crystal, system, method, mean bond length from Zn to the ligand's amide N [Å], ⟨r(Zn–OH2)⟩ [Å], number of solute–H···OH₂ hydrogen bonds to the outer waters, number of H-bonds accepted by the solute from the outer waters
[Zn(C₄H₄NO₂)(H₂O)₅]⁺ dissolved in water, "octahedral, singlet, ligand bound by 1 amide N; ligand, in any protonation state: succinimidate", B3LYP-D4/C-PCM with 12 explicit outer waters, 2.127, 2.168, 8, 7